A (100)-oriented surface of Cu₄MnS₅ (I-4, tetragonal) (film thickness 8.1 Å) was studied in vdW-DF2, where its density of states within about 0.2 eV of the Fermi level equals 0.339 states/eV per atom, its spin polarisation near the Fermi level equals 59.87 % and its largest spin moment on one atom equals 1.430 μB. Within r2SCAN+D3(BJ), a neutral phosphorus vacancy in AlIn₃N₂P₂ (Amm2, orthorhombic) (relative to the pure elements, supercell of 32 atoms) is found to have a defect formation energy of 1.3 eV.